Calculated properties

Task: estimate the DFT-r2SCAN result for an As-on-Se substitution (AsSe) (site 4 of 5) in Hf3SSe5 (P3m1) (20% As).
Answer: theoretical energy gap between occupied and unoccupied states 0.000 eV

Task: estimate the PBE+D3(BJ) result for a two-dimensional (2D) nanosheet of Sb2O2BrI (P4mm) (1 layer).
Answer: cleavage energy 0.3 J m-2

Task: estimate the SevenNet-0 (machine-learned potential) result for Ni3IrGe2Si2 (I4mm).
Answer: E_form -0.4 eV/atom

Q: What does DFT-PBE give for neutral interstitial O (O_i) in cubic strontium hafnium oxide (Pm-3m) (40-atom cell)?
A: The net μ_spin per cell is 2 μB and the maximum spin magnetic moment on a single atom is 0.848 μB.

Q: What does DFT-PBE give for the (101) surface of tetragonal BaFe2As2 (I4/mmm) (3.8 Å film) (remark: doubtful)?
A: The average DOS within approximately ±0.2 eV of the Fermi level is 0.972 states/eV per atom.

Task: estimate the DFT-PBEsol result for a neutral Ti vacancy (VTi) in Ba2ZrTiO6 (Fm-3m) (40-atom cell, from the pure elements).
Answer: formation energy 15.6 eV

Task: estimate the rev-vdW-DF2 result for a sheet of HfSnS3Se (Cm) (2 layers) (remark: doubtful).
Answer: IP 6.4 eV

Q: What does DFT-PBE give for ordered AlP0.8As0.2 (R3m)?
A: The harmonic mean of the directional hole effective masses is 0.365 mₑ, the Voigt–Reuss–Hill shear modulus is 45.60 GPa, the E_VRH is 114.8 GPa, the elastic modulus C11 is 148.9 GPa and the elastic modulus C12 is 49.42 GPa.